First-principles data

Hf₂CrSi₂ (hafnium chromium silicide) (P4/mbm), copper replacing chromium, 1 in 6
functional: r²SCAN+rVV10
DOS near E_F (about ±0.4 eV): 0.439 states/eV per atom

Ti-Au-Zn compound TiAu₂Zn₂ (Cmcm), neutral antisite titanium on the gold sublattice (next to 2 Au, 2 Ti and 8 Zn), 30-atom cell
functional: MS0
DOS near E_F (about ±0.4 eV): 0.530 states/eV per atom

YIrAsO (P4/nmm), rhodium replacing iridium, 1 in 8
functional: HSE06
DOS near E_F (about ±0.4 eV): 0.236 states/eV per atom

Mg4Au3In (R-3m), Mn substituting for Mg (next to 5 Au, 3 In and 6 Mg), 6.25% Mn
functional: HISS
DOS near E_F (about ±0.4 eV): 0.254 states/eV per atom
DOS spin polarization near E_F: -8.37 %
net magnetic moment of the simulation cell (spin only): 4.04 μ_B
highest spin moment of any atom: 4.543 μ_B

Ta₂WMoSe₈ (tantalum tungsten molybdenum selenide) (P1)
functional: OFR2
remark: doubtful: the cells may differ in a second way, such as a distortion that only some of them made, so their differences needn't come from the stated change
DOS near E_F (about ±0.4 eV): 0.496 states/eV per atom

Ni8In2P (P4/mmm), Sb substituting for P, 1 in 4
functional: HSE06
DOS near E_F (about ±0.4 eV): 0.412 states/eV per atom

Ag-Cu compound Ag₃Cu (P4/nmm), neutral vacant silver site (site 2 of 3), 32-atom cell
functional: r2SCAN
DOS near E_F (about ±0.4 eV): 0.278 states/eV per atom

InGa₅Sb₃Bi₂As (Pmm2)
functional: PBEsol
DOS near E_F (about ±0.4 eV): 0.073 states/eV per atom
E_mix (ref. InGa₅Sb₃As₃ and InGa₅Sb₃Bi₃, both Pmm2): 6.139 meV per atom

Y₅CuTe₄ (yttrium copper telluride) (I4/m), silver replacing copper, 1 in 4
functional: BEEF-vdW
DOS near E_F (about ±0.4 eV): 0.594 states/eV per atom

Y₂Ni₂Te (yttrium nickel telluride) (P6̄m2)
functional: HSE06
DOS near E_F (about ±0.4 eV): 0.646 states/eV per atom

Ba-Cu-Zn-Sn compound Ba₂CuZn₃Sn₄ (C222)
functional: BEEF-vdW
DOS near E_F (about ±0.4 eV): 0.333 states/eV per atom

HfTi₃C₂N₂ (Pmmm), oxygen replacing nitrogen (next to 2 Hf and 4 Ti), 12.5% O
functional: vdW-DF-cx
DOS near E_F (about ±0.4 eV): 0.285 states/eV per atom

Mg-Zr-In compound MgZr₂In (P4/mmm), lead replacing magnesium, 1 in 8
functional: SOGGA
DOS near E_F (about ±0.4 eV): 0.836 states/eV per atom

Ca3Pt7Zn2 (C2/m), neutral Pt vacancy (7-fold site), 36-atom cell
functional: rev-vdW-DF2
DOS near E_F (about ±0.4 eV): 0.497 states/eV per atom

Nb-Pd compound NbPd₂ (Immm), indium replacing niobium, 1 in 9
functional: PBEsol
DOS near E_F (about ±0.4 eV): 0.659 states/eV per atom

Sc-Ti-Ga compound ScTi₂Ga₄ (I4/mmm)
functional: LDA
DOS near E_F (about ±0.4 eV): 0.823 states/eV per atom